Simulation summary

* amorphous Al$_2$O$_3$ surface bearing 7.2 OH groups per nm², reaction Mo(CO)6 → Mo(CO)5* + CO at a full inhibitor layer of CF3COOH (bound by CF3COOH + OH* → C2O2F3* + H2O; 3.6 per nm²), less one molecule per cell,, 1.11 nm² surface unit cell, gas-phase pressure of 10 Pa: transition-state theory on HSE06-D3(BJ)//r²SCAN+rVV10 (remark: not checked against measurements; one patch of a glass that a learned potential made; the slab has a lower form; with estimated vibrations) log10(net TOF / s⁻¹) at 150 °C, without competing reactions -9.0, log10(net TOF / s⁻¹) at 250 °C, without competing reactions -7.2, log10(net TOF / s⁻¹) at 350 °C, without competing reactions -6.0
* W(110) (clean surface), reaction Ta(NtBu)(NMe2)3 → Ta(NtBu)(NMe2)2* + NMe2* (Ta(NtBu)(NMe2)3 = (tert-butylimido)tris(dimethylamido)tantalum) at a full inhibitor layer of butanethiol (bound by BuSH → C4H9* + S* + ½ H2; 2.7 per nm²), less one molecule per cell,, 1.48 nm² surface unit cell, gas-phase pressure of 10 Pa: transition-state theory on rev-vdW-DF2//r²SCAN+rVV10 (remark: not checked against measurements; a higher saddle may lie on the way; the inhibitors move aside, over an unknown barrier; the product can fall back, so it assumes a further step that takes 1 s; with estimated vibrations) log10(net TOF / s⁻¹) at 150 °C, without competing reactions -7.9, log10(net TOF / s⁻¹) at 250 °C, without competing reactions -10.0, log10(net TOF / s⁻¹) at 350 °C, without competing reactions -11.5
* Mo(110) (clean surface), reaction InMe3 → InMe2* + Me* (InMe3 = trimethylindium) at a full inhibitor layer of butanethiol (bound by BuSH → C4H9S* + ½ H2; 5.9 per nm²), 1.54 nm² surface unit cell, gas-phase pressure of 10 Pa: transition-state theory on r²SCAN+rVV10 (remark: not checked against measurements; a higher saddle may lie on the way; from a constrained structure, not a true saddle; the inhibitors move aside, over an unknown barrier; the product can fall back, so it assumes a further step that takes 1 s; with estimated vibrations) log10(net TOF / s⁻¹) at 150 °C, without competing reactions -27.4, log10(net TOF / s⁻¹) at 250 °C, without competing reactions -25.0, log10(net TOF / s⁻¹) at 350 °C, without competing reactions -23.3
* Ru(0001) (clean surface), reaction MoO2Cl2 → MoO2Cl* + Cl* at a full inhibitor layer of bis(dimethylamino)dimethylsilane (bound by SiMe2(NMe2)2 → SiC6H17N2* + ½ H2; 1.9 per nm²), 1.57 nm² surface unit cell, gas-phase pressure of 10 Pa: transition-state theory on r²SCAN+rVV10 (remark: not checked against measurements; from a constrained structure, not a true saddle; the adsorbed precursor is ionized, so this holds only at about one per cell; the inhibitors move aside, over an unknown barrier; the top may be a constrained point on the way into the layer; with estimated vibrations) log10(net TOF / s⁻¹) at 250 °C, without competing reactions 4.2, log10(net TOF / s⁻¹) at 400 °C, without competing reactions 3.9, log10(net TOF / s⁻¹) at 550 °C, without competing reactions 3.3